Ba3SnN (P63/mmc)
functional: r²SCAN
unit-cell parameter a: 7.703 Å
unit-cell edge length c: 6.713 Å
density: 5.244 g/cm³
nearest-neighbor distance averaged over all atoms: 2.921 Å
shortest interatomic distance: 2.688 Å

orthorhombic CaCu₂GaGe (Imm2, No. 44), neutral Cu-on-Ge antisite, 25 atoms per supercell, pure elements as reference
functional: r²SCAN
defect formation enthalpy ΔH_f: 1.12 eV

monoclinic HfTa₂Te₆ (C2/m, No. 12), sheet, 1L nanosheet
functional: r2SCAN+D3(BJ)
formation energy from the elements: -0.46 eV atom⁻¹

D03 Mg₃Pr, (110) surface plane, 5.2 Å thick film
functional: GGA-PBEsol
computed E_gap: 0.00 eV